{"formula": "CsK2ZrBr8", "sg": "P2/m", "xc": "r2SCAN+rVV10", "formation energy from the elements [eV per atom]": -1.63}
{"formula": "CuGaNiPd", "sg": "I4̄m2, #119", "xc": "r²SCAN", "imaginary part of the interband dielectric function at 0.5 eV": 13, "imaginary part of the interband dielectric function at 0.75 eV": 14, "imaginary part of the interband dielectric function at 1 eV": 21, "imaginary part of the interband dielectric function at 1.25 eV": 21, "imaginary part of the interband dielectric function at 1.5 eV": 19, "imaginary part of the interband dielectric function at 2 eV": 14}
{"formula": "O₆RbTaTe", "sg": "Imma, #74", "xc": "r²SCAN", "average electron effective mass [mₑ]": 0.68}
{"formula": "BiLaS₃", "sg": "P2₁/m, #11", "xc": "r2SCAN+rVV10", "Bi–S nearest-neighbor distance [Å]": 2.69, "La–S nearest-neighbor distance [Å]": 2.88}
{"formula": "F₂Fe₃H₄KO₁₂P₃", "sg": "C2/c, #15", "xc": "r2SCAN+U", "net spin moment [μB per atom]": 0.00}
{"formula": "GeRhRuTa", "sg": "I4̄m2, #119", "xc": "r²SCAN", "remark": "metallic, and in good metals electrons carry most of the heat", "Pugh ratio (K/G)": 3.80, "vl [km s⁻¹]": 5.15, "shear-wave speed cs [km s⁻¹]": 2.27, "mean sound velocity vm [km s⁻¹]": 2.56, "θD [K]": 312, "κ_min [W/m·K]": 0.90}
{"formula": "Cl₆Tl₄Zn", "sg": "Cc, #9", "xc": "r2SCAN+rVV10", "formation energy from the elements [eV per atom]": -1.26}
{"formula": "AlAs₂NaRb₂", "sg": "Ibam, #72", "xc": "r2SCAN+rVV10 shifted to the HSE06 gap", "static index of refraction (electronic only)": 2.51, "ε∞": 6.28, "refractive index at 589 nm": 2.92, "long-wavelength Δn": 0.101, "589 nm birefringence": 0.202, "energy at which direct absorption first reaches 1 per micrometre [eV]": 2.12}
{"formula": "SrFe2Al3", "sg": "Cmcm", "xc": "r²SCAN", "formation energy from the elements [eV per atom]": -0.21}
{"formula": "Tl2CuHgI6", "sg": "C2/m", "xc": "HSE06", "calculated Eg^dir [eV]": 1.23, "calculated electronic band gap Eg with SOC included [eV]": 1.07}
{"formula": "Mn₂O₈Pd₃", "sg": "C2/m, #12", "xc": "r2SCAN+U shifted to the HSE06 gap", "calculated optical absorption onset relative to Eg [eV]": 0.14, "energy at which direct absorption first reaches 10 per micrometre [eV]": 2.29, "optical absorption coefficient for vertical transitions at a wavelength of 589 nm [per μm]": 0.00, "limiting efficiency of a 0.5-micrometre-thick solar cell based on the direct absorption spectrum [%]": 17.9}
{"formula": "BaNiRh₂", "sg": "R3m, #160", "xc": "r²SCAN", "Ni quadrupolar coupling magnitude [MHz]": 9.67, "maximum nickel nuclear quadrupole resonance (NQR) frequency [MHz]": 4.84}
{"formula": "Rb4K3AgF8", "sg": "R-3m", "xc": "r²SCAN", "electron eff. mass (ab plane) [mₑ]": 0.67, "c-axis electron effective mass [mₑ]": 0.64}
{"formula": "Hf₅MgN₆", "sg": "C2/m, #12", "xc": "r²SCAN", "CIE L*": 91, "a* value": -6, "b*": 23, "CIE 1976 a,b chroma": 23}
{"formula": "Ag₂LiPS₄", "sg": "I4̄, #82", "xc": "HSE06", "calculated Eg^dir [eV]": 3.24, "calculated electronic band gap Eg with SOC included [eV]": 2.85}
{"formula": "Mg₂S₃Zn", "sg": "Cc, #9", "xc": "r2SCAN + SOC", "ΔSO [eV]": 0.070, "valence-band spin splitting [meV]": 0.00, "energy separation of the spin-split conduction bands [meV]": 0.00}
{"formula": "Ag₂Sc₃Zr", "sg": "P4/mmm, #123", "xc": "r²SCAN", "free-carrier plasma energy without interband screening [eV]": 3.72, "lowest bare plasma energy over all polarisations [eV]": 2.77, "first (lowest) plasmon energy [eV]": 12.24, "−Re(ε)/Im(ε) at a wavelength of 633 nm": 0.44, "fraction of incident sunlight absorbed by an opaque specimen [%]": 40, "VLT (10 nm film) [%]": 38}
{"formula": "RhCu6", "sg": "R-3m", "xc": "r²SCAN", "average Bader volume of Rh [Å^3]": 15.5, "average Bader volume of Cu [Å^3]": 11.3}
{"formula": "Ca2Cu9Zn3", "sg": "C222", "xc": "r²SCAN", "mean imaginary dielectric constant ε₂ due to interband transitions at wavelengths of 800 to 2500 nm": 47}
{"formula": "La2NIBr2", "sg": "C2/m", "xc": "r2SCAN+rVV10 shifted to the HSE06 gap", "static index of refraction (electronic only)": 2.17, "ε∞": 4.71, "refractive index at 589 nm": 2.27, "long-wavelength Δn": 0.056, "589 nm birefringence": 0.072, "constringence": 15}
{"formula": "CoCuSn4", "sg": "P4/mmm", "xc": "r²SCAN", "logarithmic volume derivative of the magnetic moment": 6.63, "K [GPa]": 79.1}
{"formula": "h-MnO₃Tm", "xc": "r2SCAN+U", "average electron effective mass [mₑ]": 1.10}
{"formula": "BaBe₂F₈Tl₂", "sg": "R3̄m, #166", "xc": "r2SCAN+rVV10", "calculated band gap Eg [eV]": 5.43}
{"formula": "Ca₂Ga₅Pd", "sg": "Cmcm, #63", "xc": "r²SCAN", "imaginary part of the interband dielectric function at 0.5 eV": 68, "imaginary part of the interband dielectric function at 0.75 eV": 58, "imaginary part of the interband dielectric function at 1 eV": 43, "imaginary part of the interband dielectric function at 1.25 eV": 36, "imaginary part of the interband dielectric function at 1.5 eV": 34, "imaginary part of the interband dielectric function at 2 eV": 25}